Within PBEsol, H solute at a symmetric Σ11 (113)/[1-10] tilt boundary in BCC Mo (1.01 solute atoms/nm²) (remark: the same calculation in r2SCAN missed its lab check) is found to have a ΔE_seg of the lowest-energy segregation site vs. the most stable bulk Mo site (negative = favourable) of -1.00 eV.